First-principles data

LiF(100), top Li atom (originally bonded to 5 F) carrying 1 CH3CN, 1.18 nm² cell by r²SCAN+rVV10 -> Bader charge of the Li atom 0.92 e, net Bader charge of all ligands -0.01 e, outward atomic displacement of Li 0.15 Å, smallest bond length linking the lithium atom to the surface 1.98 Å, remaining back-bond count of the Li atom to the surface 5
c-BP, Li interstitial (Li_i) by DFT (r2SCAN) -> Q_Bader(Li), q = +1 0.83 e